crystal & symmetry & method & remark & calculated E$_{gap}$ [eV] & experiment \\
\hline
Bi$_{4}$O$_{5}$I$_{2}$ & #4 & r2SCAN & - & 2.74 & optical gap 2.18 eV (monoclinic, previously reported value) \\
YBiNi2O6 & R3 & HSE06 & - & 2.25 & - \\
Nb$_{3}$SeI$_{4}$Cl$_{3}$ & #156 & HSE06 & - & 1.59 & - \\
Na3ZnB5O10 & P21/c & HSE06 & - & 6.26 & - \\
BaLaAuSe$_{3}$ & #63 & r2SCAN+rVV10 & - & 1.73 & - \\
Fr$_{2}$LiAcCl$_{6}$ & #225 & HSE06 & - & 6.39 & - \\
NbPd$_{2}$Se$_{3}$ & #11 & HSE06 & - & 0.00 & - \\
NaLiCaCl4 & Imma & HSE06 & - & 6.90 & - \\
NaMgZn$_{2}$F$_{8}$ & #12 & HSE06 & - & 0.00 & - \\
U$_{3}$O$_{8}$(OH)$_{2}$ & #2 & HSE06 & - & 4.03 & - \\
C9H7CrNO3 & P-1 & r2SCAN+rVV10 & - & 3.18 & - \\
Zr$_{2}$Rh$_{3}$Si$_{4}$ & #64 & r2SCAN & - & 0.00 & - \\
Sr$_{6}$Au$_{2}$P & #58 & HSE06 & - & 0.00 & - \\
Ba$_{3}$Pd$_{3}$Zn & #63 & r2SCAN & - & 0.00 & - \\
FePd$_{2}$Ag & #160 & r2SCAN & - & 0.00 & - \\
C$_{18}$H$_{16}$CdN$_{14}$O$_{2}$ & #2 & HSE06 & - & 3.98 & - \\
BiCrPaO$_{5}$ & #15 & HSE06 & - & 0.89 & - \\
Cs$_{2}$SiSeS$_{2}$ & #12 & r2SCAN+rVV10 & - & 3.14 & - \\
BaNbF6 & R-3m, no. 166 & HSE06 & - & 2.26 & - \\
Ba$_{4}$Tc$_{3}$O$_{10}$ & #139 & HSE06 & - & 2.73 & - \\
Mg4Pd2InGa & P-6m2 & r2SCAN & - & 0.00 & - \\
K3TmOs2O9 & P-3m1 & HSE06 & 4f levels left out & 0.00 & - \\
Li3Mn2CrO6 & C2/m & HSE06 & - & 2.33 & - \\
K$_{4}$Ti$_{3}$S$_{14}$ & #15 & HSE06 & - & 2.24 & - \\
FeCo2Pt9 & P4/mmm & HSE06 & - & 0.00 & - \\
Sr$_{2}$MnHfSe$_{5}$ & #36 & HSE06 & - & 1.42 & - \\
NaOsO$_{2}$F$_{2}$ & #14 & HSE06 & - & 2.00 & - \\
Bi$_{3}$ScMo$_{2}$O$_{12}$ & #15 & HSE06 & - & 3.87 & - \\
SrTiO$_{3}$ & #194 & GW (G0W0 from r2SCAN) & - & 3.67 & SrTiO3 (cubic perovskite): band gap 3.3 eV (stated as direct at zone centre) \\
Ta$_{2}$PtSe$_{6}$ & #12 & HSE06 & - & 0.00 & - \\
K5BaZrAs4 & Cc & r2SCAN+rVV10 & - & 0.00 & - \\
GaVO$_{3}$ & #62 & r2SCAN+U & - & 1.13 & - \\